La3ScO6(010) (#38), d_slab = 4.7 Å | r2SCAN (remark: doubtful: the cell's symmetry or starting geometry may have kept it from a lower structure) | ionization potential 3.95 eV
Mo6S7Br (#1), intermediate pair configuration | r2SCAN | shortest distance between the two Br atoms 4.131 Å
CePdSb (P63/mmc) | r2SCAN+SOC | density of states within about 0.2 eV of the Fermi level 0.312 states/eV per atom | largest spin moment on one atom 0.967 μB | largest orbital moment on one atom, in size 0.190 μB [experimental value: CePdSb (phase not stated): ordered moment 0.9 μB (for Ce, low temperature)]
La3In2 (#71) | MACE-MPA-0 (machine-learned potential) | volume 32.4 Å³ per atom
Ti2Pd3Te8Se2 (#156), neutral Te-on-Pd antisite defect (Te_Pd) (site 3 of 3), supercell of 45 atoms | optB88-vdW | density of states within about 0.4 eV of the Fermi level 0.566 states/eV per atom
Ni7Al3 (C2/m), (010) surface, 3.6 Å film | r2SCAN | mean distance to the nearest neighbour 2.353 Å | distance between the film's outermost nuclei 2.138 Å | shortest distance between two atoms 2.317 Å
Ra2Na3AgSi2S8 (#3) | PBEsol | mean distance from Ag to its 2 nearest neighbours 2.566 Å | mean distance from Na to its 2 nearest neighbours 2.704 Å
SrCa5Se6 (#12) | PBEsol | energy of formation -2.05 eV per atom